Simulation summary

Formula, Space group, System, Theory, Theoretical electronic band gap [eV]
Hf4TiC5(1 0 0) surface, I4/m, 14.4 Å film, DFT-PBEsol, 0.00
Y5RhAu4, P4/mmm, -, DFT (LDA), 0.00
Ti2Ge, P-62m, -, DFT-HSE06, 0.00
TaIr5(1 0 0) surface, Cmmm, 5.8 Å film, DFT-HSE06, 0.00
La6SbTe3S2(0 1 0) surface, C2/m, 13.0 Å film, DFT-HSE06, 0.00
half-Heusler MnAuSb, -, -, PBEsol+DMFT, 0.00
V2Rh3(1 1 0) surface, Immm, 8.6 Å film, DFT-HSE06, 0.00
Sr2Rh3Sb4(0 0 1) surface, Fmmm, 13.3 Å film, DFT-PBEsol, 0.00
Ba2Sr2CuAgSb2, P-4m2, -, DFT-HSE06, 0.43
YRh2GaSi(1 0 0) surface, P4/nmm, 6.1 Å film, DFT-PBEsol, 0.00
Cs2PbZn2S4, C2/m, -, r2SCAN+SOC, 1.70
NbRuRhAl, -, "(110) slab, about 8 Å thick, with Ti for the outermost Al", DFT-r2SCAN, 0.00
V2Pd5(1 0 0) surface, C2/c, 12.1 Å film, DFT-HSE06, 0.00
CoAl3, P63/mmc, -, BEEF-vdW, 0.00
BaN3Cl, P21/m, -, HISS, 5.93
AgPbAsS3, P21/c, "(001) surface, 3.6 Å film", DFT-HSE06, 2.37
CoNi2(0 0 1) surface, I41/amd, 10.3 Å film, PBEsol+DMFT, 0.00
Pt, -, "(10-10) slab, about 10 Å thick, with Rh for the outermost Pt", DFT-HSE06, 0.00
CaPd4Ga2Al, R-3m, -, DFT-PBEsol, 0.00
HgZnSSe, R3m, -, DFT-HSE06, 0.75
Mg2HfZn3, P4/mmm, "(110) surface, 8.9 Å film", DFT-HSE06, 0.00
Zr2ZnAl(1 0 0) surface, I4/mmm, 10.7 Å film, r2SCAN+SOC, 0.00
V4SbSe8(0 0 1) surface, F-43m, 15.3 Å film, DFT-HSE06, 0.00
Ge3Si3N8, Cc, -, r2SCAN+D3(BJ), 3.88